| formula | symmetry | theory | result |
|---|---|---|---|
| AgInAl4Te8 | C2 | r2SCAN+rVV10 | average Bader charge of Ag 0.12 e; average Bader charge of In 0.83 e; average Bader charge of Al 1.97 e; average Bader charge of Te -1.10 e |
| GaRhRuNb | F-43m, No. 216 | r2SCAN | saturation magnetisation μ_0M_s 0.18 T; spin polarization at the Fermi level 57 % |
| PuMnPb₂O₆ | C2/m, No. 12 | r2SCAN+U | atomic volume 14.3 Å³/atom |
| SrPd2SbAs | P4/nmm | r2SCAN | theoretical band gap 0.00 eV |
| KAgTeF6 | P3 | HSE06 | theoretical minimum direct band gap 5.41 eV; theoretical band gap with SOC 5.10 eV; theoretical Eg^dir (with SOC) 5.26 eV |
| PbNbP₂O₈ | C2/m, No. 12 | r2SCAN | E_hull 36 meV atom⁻¹; cohesion energy 5.61 eV per atom; D_calc 4.88 g/cc; spin-orbit-corrected formation energy per atom -2.347 eV per atom |
| Cu9GaAl2 | P4/mmm | r2SCAN | reflectance at 450 nm 52 %; reflectance at 550 nm 49 %; reflectance at 633 nm 74 %; reflectance at 650 nm 80 % |
| Pd₈Sb₂P | C2/m, No. 12 | r2SCAN | atomic volume 16.1 Å³/atom |
| neptunium trichloride (NpCl₃) | P6₃/m, No. 176 | r2SCAN+rVV10 shifted to the HSE06 gap | n⊥c (λ = 589 nm) 1.94; n (E ∥ c, λ = 589 nm) 1.99 |
| Eu4Ge4O11 | Cmm2 | r2SCAN | ρλ product along the least favorable axis 105 ×10⁻¹⁶ Ω m²; spin polarization of the current -45 % |
| HfSeS | P2₁/m, No. 11 | r2SCAN+rVV10 | bulk modulus B 36 GPa |
| Al₂Cu₃PdHf₂ | P3m1, No. 156 | r2SCAN | shear elastic modulus 77.3 GPa; Young's modulus 198 GPa; transverse contraction ratio 0.28; D_calc 9.49 g/cc; bulk modulus 150 GPa; Ranganathan–Ostoja-Starzewski anisotropy index 0.05 |
| NaIn2VCl6 | Pnnm | r2SCAN+U+rVV10 | mean Na Bader volume 8.3 Å3; mean In Bader volume 31.3 Å3; mean V Bader volume 9.1 Å3; mean Cl Bader volume 29.1 Å3 |
| VCrGdO₆ | Cc, No. 9 | r2SCAN+U | mean local plus induced spin moment per Gd atom 7 Bohr magnetons; mean local plus induced spin moment per Cr atom 2 Bohr magnetons |
| Ag2IBr | I-42d | r2SCAN+rVV10 shifted to the HSE06 gap | theoretical excess of the optical onset over the energy gap 0.02 eV; photon energy at which the direct absorption coefficient reaches 10 μm⁻¹ 3.96 eV; direct contribution to the absorption coefficient at 589 nm 0.00 per μm; limiting efficiency of a 0.5-micrometre-thick solar cell based on the direct absorption spectrum 13.3 % |
| Zn₂Cu | C2/m, No. 12 | r2SCAN | ρλ product along the least favorable axis 9.57 ×10⁻¹⁶ Ω m² |